According to HSE, PtSnTe2Cl2 [R-3m] has an assured density-of-states mass of the electrons in HSE06 of 1.36 mₑ and a least vertical distance from the electrons' band to the next, near its edge, in HSE06, up to 5 eV of 0.60 eV.
According to HSE, zinc dioxide [Pa-3] has an assured density-of-states mass of the electrons in HSE06 of 9.66 mₑ, a least vertical distance from the electrons' band to the next, near its edge, in HSE06, up to 5 eV of 0.50 eV and a limited density-of-states mass of the electrons in HSE06 of 9.66 mₑ.
According to HSE, MgZnGeO4 [Imma] has an assured density-of-states mass of the electrons in HSE06 of 0.30 mₑ and a least vertical distance from the electrons' band to the next, near its edge, in HSE06, up to 5 eV of 2.30 eV.
At the HSE level, half-Heusler LiMgSb shows an assured density-of-states mass of the electrons in HSE06 of 0.65 mₑ, a least vertical distance from the electrons' band to the next, near its edge, in HSE06, up to 5 eV of 0.95 eV and a limited density-of-states mass of the electrons in HSE06 of 0.65 mₑ.